DFT results

Ca at the Σ5 (210)[001] symmetric tilt grain boundary in bcc Mo, substituting for Mo 0.3 Å from the boundary plane, one solute atom per 0.89 nm² by DFT (r2SCAN) (remark: this method missed its lab check) → E_seg relative to a substitutional site in bulk Mo (negative if bound) -0.53 eV